First-principles data

Formula	Symmetry	Functional	Remark	Energy relative to the Pmma phase [meV/atom]
InLaNi2	R-3m	MS-PBEl	doubtful: it includes the strain energy of another functional's geometry	62.97
CuPd2Sn	Pmmm	PET-MAD-S 1.6 (machine-learned potential)	-	0.910
MoPd	Pm-3m	RPA@r²SCAN	-	488.3
IrMo	Pnma	TPSS	doubtful: it includes the strain energy of another functional's geometry	37.43